Al2 As3 In6 N5 in Cm, no. 8
functional: r2SCAN
mean distance from the N site to its 4 nearest neighbours: 2.149 Å